Simulation summary

We ran DFT (PBEsol) on Mo6PtAl (Pm-3) and found that its density of states within about 0.2 eV of the Fermi level is 0.650 states/eV per atom, its shear modulus (Hill average) is 128.9 GPa, its Young's modulus (Hill average) is 333.0 GPa, its elastic constant C11 is 512.4 GPa, its elastic constant C12 is 143.9 GPa and its elastic constant C44 is 101.1 GPa.

When HfMoSe4 (C2/m) is calculated with r²SCAN+rVV10, the magnetic moment is 0.3 μB/atom.

We ran PET-OMAD-S (machine-learned potential) on Sn2GeSi (R3m) and found that its formation energy is 0.1 eV/atom.

We ran r2SCAN meta-GGA on VAuGa2 (P4/mmm) and found that its density is 10.58 g/cm³, its mean distance to the nearest neighbour is 2.692 Å, its lattice constant a is 2.738 Å, its lattice constant c is 8.110 Å and its mean distance from the Au site to its 12 nearest neighbours is 2.869 Å.

We ran r2SCAN meta-GGA on InGa2Al3As4Sb2 (Cm) (+3% axial strain in the [100] direction) and found that its lattice constant a is 15.97 Å, its lattice constant b is 4.148 Å, its lattice constant c is 9.857 Å, its density is 4.648 g/cm³, its mean distance to the nearest neighbour is 2.525 Å and its shortest distance from Sb to its first shell of neighbours is 2.598 Å.

We ran r2SCAN meta-GGA on Cd2Sn2AsSb3 (C2) (+1.5% axial strain in the [100] direction) and found that its energy relative to the unstrained cell is 1.096 meV/atom and its uniaxial stress, positive in tension is 0.683 GPa.

We ran r2SCAN meta-GGA on MgZnGa (F-43m) and found that its formation energy is -0.1 eV/atom.

We ran r2SCAN meta-GGA on Ti2ZnGa (I4/mmm) (on the lattice of Ti2ZnSn) and found that its density of states within about 0.2 eV of the Fermi level is 0.945 states/eV per atom, its mean Fermi velocity is 3.368 10⁵ m/s, its Drude plasma energy (mean over directions) is 4.263 eV, its Drude plasma energy (in the basal plane) is 4.487 eV, its Drude plasma energy (along c) is 3.775 eV and its resistivity times mean free path, ρλ (mean over directions) is 10.22 10⁻¹⁶ Ω m².

We ran Stillinger-Weber (force field) on Hg5S3SeTe (R3m) and found that its elastic constant C44 is 18.13 GPa, its Poisson's ratio (Hill average) is 0.351, its longitudinal speed of sound in a polycrystal is 3.221 km/s, its transverse speed of sound in a polycrystal is 1.542 km/s and its elastic Debye temperature is 171.8 K.

When Ba2ZnH6 (P-3m1) (+2.4% biaxial strain in the (0001) plane, other dimensions held) is calculated with r²SCAN+D4, the static dielectric constant is 17.

When MgCo3Mn6O16 (P3m1) is calculated with PBEsol+DMFT (remark: not the ground state), the largest lasting moment of a d shell in the paramagnet is 2.956 μB and the largest instantaneous moment of a d shell is 3.142 μB.

When ZnCd3S3Se (P3m1) (pressurized to 1 GPa) is calculated with SG4, the theoretical band gap is 0.7 eV.